Simulation summary

C2H4* dissociation to CH2CH* + H* at the (10-15) surface of ruthenium / rev-vdW-DF2 (remark: this method missed its lab check) / activation energy from the adsorbed reactant: 0.51 eV / ETS relative to the gas-phase reactant: -1.26 eV
the reaction Si(CH3)2(OH)* → Si(CH3)(OH)* + CH3* on Mo(110) / optB88-vdW//rev-vdW-DF2 (remark: the same calculation in rev-vdW-DF2 missed its lab check) / activation energy from the adsorbed reactant: 0.57 eV
CH3NH* dissociation to CH2NH* + H* at the (111) surface of rhodium / optB88-vdW//rev-vdW-DF2 (remark: the same calculation in rev-vdW-DF2 missed its lab check) / activation energy from the adsorbed reactant: 0.68 eV